Simulation summary

formula & symmetry & method & remark & enthalpy of mixing ΔH$_{mix}$ from the P4/mmm end members MnFeGa$_2$ and MnFeIn$_2$ [meV per atom] & polycrystalline Poisson's ratio ν (Hill average) & longitudinal wave speed c$_L$ in a polycrystal [km/s] & polycrystalline transverse sound velocity [km/s] & Debye temperature derived from elastic moduli [K] \\
\hline
ordered MnFeIn$_{1.5}$Ga$_{0.5}$ & Fmmm & PBEsol & not the ground state & 49.09 & 0.272 & 4.362 & 2.440 & 325.9 \\